First-principles data

Within HSE06 on r2SCAN+rVV10 geometries, vacancy-compensated antipolar Pbca-HfO$_2$ (12.5 cation% Gd, 6.25 cation% Ti, 3.12% of O sites vacant) (zero stress, one Hf$_{26}$Gd$_4$Ti$_2$O$_{62}$ special quasirandom structure (SQS)) (remark: not checked against measurements; the polar phase is strongly distorted) is found to have a ΔE relative to the polar Pca2_1 phase of -9.8 meV per formula unit.